Compound & Symmetry & System & Functional & Remark & Result \\
\hline
Mg-substituted Pbca HfO2 (antipolar orthorhombic), Mg/(all cations) = 3.12%, compensating O vacancy site fraction = 1.56% & - & Hf31MgO63 SQS supercell, one configuration, matched to the polar phase's (111) plane at +3% biaxial strain, own lowest-energy orientation & r2SCAN+rVV10 & not checked against measurements & shortest pseudocubic lattice parameter 5.073 Å; intermediate-length cell edge in the pseudocubic setting 5.109 Å; pseudocubic long-axis length 5.290 Å \\
one Mg atom on free-standing monolayer 1T-HfSe2 with one Se vacancy in the upper face & - & - & HSE06+rVV10 on r2SCAN+rVV10 geometries & not checked against measurements; may not be converged & top-to-bottom penetration barrier (Eb) from the as-landed adsorbed state 2.76 eV; through-layer migration barrier for an atom landing on the lower face, relative to its landing site 1.64 eV \\
amorphous InGaZnO4 of low density (5.24 g/cm³) & - & O atom (of those within 4 Å) whose 1s level changes most at interstitial H (charge -1) & LAK ΔSCF on r2SCAN geometries & not checked against measurements; a learned potential made the glass; without the cell's charged background, about 0.2 eV higher per unit of positive charge; some sites aren't minima in HSE06; some sites include a lasting rearrangement of the glass; most sites probably have a lower form & mean O 1s binding energy of the 4 sites bound to 1 In, 1 Ga and 1 Zn minus that of all O atoms in the defect-free film -0.42 eV; mean O 1s binding energy of the 3 sites bound to 1 In, 1 Ga and 2 Zn minus that of all O atoms in the defect-free film -0.30 eV \\
alpha-Al2O3 & R-3c & Al-site W, net charge +3 e & HSE06 (partly with r2SCAN force constants) + T-matrix & not checked against measurements; the defect's scattering is probably a little low; a weak resonance can come from the cell's size & ν_res for phonon scattering 3.3 THz \\
gas-phase reaction CaCl2⁻ → CaCl⁻ + Cl & - & - & ωB97M-V//ωB97X-D3(BJ) & not checked against measurements & dissociation energy (T = 0 K) 4.72 eV \\
wz-GaN with a cation-site Yb concentration of 33.3% & - & fully relaxed, single Ga32Yb16N48 SQS, single domain & HSE06 & not checked against measurements & e33 piezoelectric coefficient 1.79 C m⁻²; e31 piezoelectric coefficient -0.59 C m⁻²; e15 piezoelectric coefficient -0.29 C m⁻²; substrate-clamped piezoelectric coefficient (e31,f) -1.54 C m⁻² \\
an O vacancy near the interface of amorphous Al2O3 on amorphous InGaZn4O7 & - & 2.6 Å into the amorphous InGaZn4O7 from interface 2, total charge +2, reaction: H in the O vacancy + H on a nearby anion → the vacancy + H2 & HSE06 & one path at one site in one model; not checked against measurements & activation energy of the reverse reaction 0.44 eV \\
a-Si3N4 with 4.3 NH2/nm² and 4.3 NH/nm² & - & reaction N-[C4H8O]* + Ru(EtCp)(dmpd) → N-Ru(EtCp)* + [C4H8O]dmpd* (Ru(EtCp)(dmpd) = (2,4-dimethylpentadienyl)(ethylcyclopentadienyl)ruthenium) at a full inhibitor layer of butanal (bound by butanal → C4H8O*; 0.9 per nm²), A = 1.16 nm² per cell & optB88-vdW//r2SCAN+rVV10 & not checked against measurements; crowded by its periodic images; from a constrained structure, not a true saddle; its edge-sharing tetrahedra may be unusually reactive; one patch of a glass that a learned potential made; the slab has a lower form & transition-state energy relative to the adsorbed state 6.37 eV \\
gaseous RhCl2(OH)⁻ & - & doublet, anion of: dichloro(hydroxo)rhodium & r2SCAN-D4//ωB97X-D3(BJ) & - & electronic spin-state splitting E_quartet − E_doublet 0.34 eV \\
clean Ge(100)-p(2×2) with buckled dimers & - & surface Ge atom (bonded to 3 Ge; level with the surface's top heavy atom; one of 4 alike) & HSE06 ΔSCF on r2SCAN+rVV10 geometries & a 3p hole stands in for the 3d one & vacuum-referenced Ge 3d5/2 core-level binding energy calibrated against one experimental peak 33.35 eV; Ge 3d5/2 binding energy shift relative to the substrate peak -0.47 eV \\
lone Sc atom on a substrate-free pristine 1H-WSe2 single layer & - & - & r2SCAN+rVV10 & not checked against measurements; assumes that the spin changes freely & activation energy for penetration of the sheet from the site where it lands 1.58 eV \\
WOF3(ads) → WF3(ads) + O(ads) on the W(110) surface & - & - & r2SCAN+rVV10//rev-vdW-DF2 & the same calculation in rev-vdW-DF2 missed its lab check; the barrier may be too low, as DFT didn't follow the whole path & forward activation barrier from the adsorbed reactant 0.66 eV \\
the aqueous cleavage of the W-O bond of WO2(OH)-OWO2OH (a cluster model of WO3) by acetic acid & - & 3 further explicit waters, etchant at 1 mol/L, a path on which the metal first binds the new group & ωB97M-V/C-PCM//B3LYP-D4 & this method missed its lab check; rough, as its top isn't a saddle; the metal has fewer neighbors than in many solids, so may react far more easily than its film; the metal may hold too few waters; ωB97M-V's barriers on metals are below measured ones; forms with a further bridge, which can be much lower, were left out & activation free energy at 25 °C (largest rise from the reactants or any earlier minimum) 64.7 kJ mol⁻¹; per-bond log10 TST rate (rate in s⁻¹) for 1 M etchant at T = 25 °C 1.5 \\
In-Zn-O in the amorphous phase (In:Zn at. ratio 2:1) & - & In atom (neighbours O at 2.12, 2.15, 2.19, 2.21, 2.26 and 2.43 Å; nearest metal Zn at 3.11 Å; 5.46 Å from the defect) at an O vacancy holding one H (charge 0; as H on metal; the missing O was bonded to 4 In; nearest metals In at 2.0 Å, In at 2.2 Å, In at 2.2 Å, In at 2.7 Å and Zn at 3.6 Å) & HSE06 on r2SCAN geometries & a learned potential made the glass; it may ionize in a larger cell; this form is never the stable one in HSE06 & local s spin magnetization inside the PAW sphere 0.003 electrons; atomic p spin population (PAW sphere) 0.002 electrons; l = 2 spin population in the atom's PAW augmentation sphere 0.001 electrons \\
amorphous SiN:H containing 20 at.% hydrogen (modeled as Si44N62H26) & - & one Ne atom, saddle point at one simulation cell's bottleneck, Si9N9 ring, centered 1.43 Å from the closest atom of the pristine glass, closest contact Ne···H = 1.96 Å & r2SCAN+rVV10 & the glass is a bond-switching model & Bader charge on Ne -0.05 e; maximum atomic displacement of the glass 0.72 Å; glass deformation energy E_def 0.25 eV \\
4H-SiC & P63mc & interstitial N next to interstitial O, 4H polytype, charge +1, Cs symmetry, local vibrational mode: the 2nd highest of 5 found about its light atoms & RPBE at r2SCAN's lattice & - & mode frequency (harmonic) 1089 cm⁻¹ \\
splitting of a free, rearranged AlO2⁺ ion into neutral AlO and a singly charged oxygen cation & - & - & ωB97M-V//ωB97X-D3(BJ) & not checked against measurements; a ground state's spin is unsure; spin-contaminated & dissociation energy (T = 0 K) 7.47 eV \\
amorphous Ta2O5 surface bearing 4.7 OH groups per nm² & - & reaction [C4H9O3P]H* + MoO2Cl2 → [C4H9O3P]MoO2Cl* + HCl at a full inhibitor layer of butylphosphonic acid (bound by BuPO3H2 + OH* → PC4H10O3* + H2O; 4.7 per nm²), A = 1.27 nm² per cell & r2SCAN+rVV10 & one patch of a glass that a learned potential made; the slab has a lower form & net Bader charge of the reacting O atom at the TS -1.50 e; net Bader charge of the reacting H atom at the TS 0.36 e; net Bader charge of the reacting Mo atom at the TS 2.65 e; net Bader charge of the reacting Cl atom at the TS -0.31 e \\
beta-Ga2O3 & C2/m & F on O's site next to N on O's site, charge +1, spin 1/2, on the O site with 3 Ga at a mean 1.91 Å and the O site with 3 Ga at a mean 1.87 Å, about C1 symmetry, nucleus: N with 3 Ga at 1.89 to 1.93 Å, part of the defect and with the most spin & PBEsol on HSE06 geometries & - & isotropic hyperfine parameter A_iso of ¹⁴N 25.5 MHz; dipolar hyperfine coupling T of ¹⁴N (A∥ = A_iso + 2T) 37.4 MHz; ¹⁴N nuclear quadrupole coupling constant 3.40 MHz; site spin magnetisation (Voronoi-cell integration) 0.797 electrons \\
neutral Cs atom interacting with a neutral Tl atom in vacuum & - & lowest-energy state found, zero impact parameter, as a function of c.m. collision energy & scalar-relativistic PBE0 & not checked against measurements & distance of closest approach at 300 eV 1.055 Å; distance of closest approach at 1000 eV 0.790 Å; distance of closest approach at 3000 eV 0.579 Å \\
WCl5 & C2/m & - & rev-vdW-DF2 & open d shells are described poorly without a U & cell volume per atom 25.4 A^3/atom \\
reaction SiOF(g) + e⁻ → SiO⁺(g) + F⁻(g) + e⁻ & - & - & B2GP-PLYP-D3(BJ)//ωB97X-D3(BJ) & not checked against measurements & 0 K thermochemical limit for the reaction 11.84 eV \\
clean TiN(100) surface & - & RuO4 adsorbed on a full inhibitor layer of pyridine (bound by pyridine → C5H4N* + ½ H2; 4.5 per nm²), less one molecule per cell,, in-plane cell area 1.78 nm², pressure of the gas 10 Pa & transition-state theory on r2SCAN+rVV10 & not checked against measurements; its electronic state is in doubt; with estimated vibrations & log10(equilibrium coverage) of the molecularly adsorbed species at 250 °C, as a fraction of sites and with reactions neglected 0.0 \\
SiH3(NiPr2) adsorption complex on clean Ta(110) & - & adsorbed as the whole molecule, 0.81 per square nanometre & r2SCAN+rVV10 & at best metastable, as a reacted form is lower in r2SCAN+rVV10 & surface deformation energy 0.34 eV; deformation energy of the adsorbate 2.57 eV; adsorbate-slab interaction energy, excluding deformation energies -5.87 eV; nonlocal dispersion contribution to the adsorption energy -0.80 eV \\